Calculated properties

Q: What does GGA-PBEsol give for a (100)-oriented film of WNbO4 (~10 Å thick ({110} of the parent tetragonal lattice), outermost O replaced by S)?
A: The average nearest-neighbor distance ⟨dNN⟩ is 2.036 Å, the thickness between the outermost atoms is 11.26 Å and the distance from a substituent to the closest unsubstituted atom of the slab is 2.442 Å.

Q: What does GGA-PBE give for the (010) surface of TaNbBi2 [Imm2] (7.8 Å film)?
A: The average nearest-neighbor distance ⟨dNN⟩ is 2.832 Å, the geometric slab thickness excluding atomic radii is 8.508 Å and the shortest interatomic contact is 2.589 Å.

Task: estimate the r²SCAN result for a (010)-oriented ZnHgCdTe3 surface [Imm2] (4.5 Å thick).
Answer: average nearest-neighbor distance ⟨dNN⟩ 2.678 Å, geometric slab thickness excluding atomic radii 2.779 Å and shortest interatomic contact 2.568 Å

Q: What does GGA-PBEsol give for a (001)-oriented alpha-tantalum metal surface (8.2 Å thick)?
A: The average nearest-neighbor distance ⟨dNN⟩ is 2.749 Å, the geometric slab thickness excluding atomic radii is 6.183 Å and the shortest interatomic contact is 2.723 Å.

Task: estimate the GGA-PBEsol result for a (11-20)-oriented Cd4RbAs3 surface [R-3m] (8.9 Å thick).
Answer: average nearest-neighbor distance ⟨dNN⟩ 2.742 Å, geometric slab thickness excluding atomic radii 7.307 Å and shortest interatomic contact 2.567 Å

Q: What does r²SCAN give for the (001) facet of magnesium acetylide (MgC2) [I4/mmm] (11.2 Å thick)?
A: The average nearest-neighbor distance ⟨dNN⟩ is 1.566 Å, the geometric slab thickness excluding atomic radii is 9.713 Å and the shortest interatomic contact is 1.252 Å.

Q: What does GGA-PBE give for the (001) facet of lutetium tantalate (LuTaO4) [P2/c] (10.5 Å thick)?
A: The average nearest-neighbor distance ⟨dNN⟩ is 1.952 Å, the geometric slab thickness excluding atomic radii is 9.646 Å and the shortest interatomic contact is 1.838 Å.

Task: estimate the GGA-PBEsol result for the (111) surface of Pd [Fm-3m] (4.5 Å film).
Answer: average nearest-neighbor distance ⟨dNN⟩ 2.744 Å, geometric slab thickness excluding atomic radii 2.255 Å and shortest interatomic contact 2.744 Å

Task: estimate the GGA-PBEsol result for the (110) surface of rock-salt ScN [Fm-3m] (9.5 Å film).
Answer: average nearest-neighbor distance ⟨dNN⟩ 2.110 Å, geometric slab thickness excluding atomic radii 7.677 Å and shortest interatomic contact 2.085 Å

Task: estimate the r²SCAN result for a (010)-oriented ordered Cd0.5Zn0.5Te surface [Cm] (6.6 Å thick).
Answer: average nearest-neighbor distance ⟨dNN⟩ 2.658 Å, geometric slab thickness excluding atomic radii 4.929 Å and shortest interatomic contact 2.582 Å

Task: estimate the GGA-PBE result for a (100)-oriented GaIn2Te3 surface [Immm] (4.3 Å thick).
Answer: average nearest-neighbor distance ⟨dNN⟩ 2.884 Å, geometric slab thickness excluding atomic radii 3.025 Å and shortest interatomic contact 2.834 Å

Task: estimate the GGA-PBE result for a (10-11)-oriented Al4Ni surface [R-3m] (9.8 Å thick).
Answer: average nearest-neighbor distance ⟨dNN⟩ 2.511 Å, geometric slab thickness excluding atomic radii 8.754 Å and shortest interatomic contact 2.379 Å